{"compound": "adsorbed SiCH₃ on the Si-terminated (011) facet of PtSi (axes chosen so that b < a < c)", "method": "rev-vdW-DF2", "remark": "this method missed its lab check", "formation energy referenced to gas-phase CH₄, SiH₄ and H₂ [eV]": -0.21}